DFT results

At the PBEsol level, the (100) facet of monoclinic Pd$_3$Ni$_7$ (space group C2/m, #12) (12.7 Å film) shows a density of states within about 0.2 eV of the Fermi level of 1.682 states/eV per atom, a spin polarisation near the Fermi level of -79.19 % and a largest spin moment on one atom of 0.854 μB.
At the PBEsol level, the (11$\bar{2}$0) facet of rhombohedral CoNiCu$_4$ (space group R$\bar{3}$m, #166) (5.7 Å film) shows a density of states within about 0.2 eV of the Fermi level of 1.131 states/eV per atom, a spin polarisation near the Fermi level of -45.78 % and a largest spin moment on one atom of 1.690 μB.
According to HSE06, the (11-20) surface of Zn4SSe3 (space group P3m1) (3.9 Å film) has a theoretical band gap of 3.9 eV.
According to LDA, a Bi$_\text{Pb}$ center in trigonal Ti$_6$Pb$_2$O (space group P$\bar{3}$m1, #164) (1 in 6) (remark: doubtful: it includes the strain energy of another functional's geometry) has a substitution energy of -0.1 eV.
According to r²SCAN+SOC, the (110) facet of tetragonal La$_5$PtZn$_4$ (space group P4/mmm, #123) (10.5 Å film) has a density of states within about 0.2 eV of the Fermi level of 0.794 states/eV per atom.
According to MACE-MPA-0+D3(BJ) (machine-learned potential), monoclinic MgHg$_3$O$_2$S$_2$ (space group C2, #5) has a shear modulus (Hill average) of 11.14 GPa, a Young's modulus (Hill average) of 31.69 GPa, a highest zone-centre vibration of the computed cell of 519.8 cm⁻¹, an energy of mixing from Hg2OS and Mg2OS in the I-42d structure of -15.36 meV/atom, a Poisson's ratio (Hill average) of 0.422 and a longitudinal speed of sound in a polycrystal of 3.329 km/s.
According to r²SCAN, a neutral H interstitial in ZrNbN2 (space group P63mc) (32-atom cell, from the pure elements) (remark: doubtful) has a defect formation energy of 1.1 eV.
According to HSE06, the (11$\bar{2}$0) facet of trigonal CsLiTiF$_6$ (space group P312, #149) (10.6 Å film) has an ionization potential of 8.1 eV.
At the r²SCAN+rVV10 level, an As$_\text{Si}$ center (next to 3 Ge, 3 Mo, 2 Si and 2 Ta) in monoclinic TaMo$_3$Ge$_4$Si$_4$ (space group Pm, #6) (1 in 8) shows a substitution energy of 0.0 eV.
At the SCAN+rVV10 level, Pb substituting for B (4-fold site) in MgB4 (space group Pnma) (1 in 32) (remark: doubtful: it includes the strain energy of another functional's geometry) shows a substitution energy of 6.2 eV.
According to r²SCAN+D3(BJ)+SOC, a neutral Pt$_\text{i}$ center in tetragonal SrZr$_2$Pt$_2$ (space group I4/mmm, #139) (25-atom cell, from the pure elements) (remark: doubtful: it includes the strain energy of another functional's geometry) has a defect formation energy of -0.7 eV.
At the PET-OMat-S (machine-learned potential) level, the (010) facet of monoclinic Sr$_2$MgPt$_2$Sn$_3$ (space group Cm, #8) (8.8 Å film) shows a surface energy of 0.8 J/m².
At the r²SCAN level, the (111) surface of Zr3Sn (space group Pm-3m) (10.2 Å film) shows a surface energy of 1.4 J/m².
At the HSE06 level, the (10$\bar{1}$0) facet of kotulskite (palladium monotelluride) (14.4 Å film) (remark: doubtful: it includes the strain energy of another functional's geometry) shows a surface energy of 0.4 J/m².
According to HSE06, the (100) facet of tetragonal BaZn$_2$Bi$_2$ (space group I4/mmm, #139) (5.0 Å film) has a density of states within about 0.2 eV of the Fermi level of 0.542 states/eV per atom.
According to r²SCAN+SOC, the (11-20) surface of RbLiSnF6 (space group P312) (10.8 Å film) (remark: doubtful: it includes the strain energy of another functional's geometry) has a surface energy of 0.8 J/m².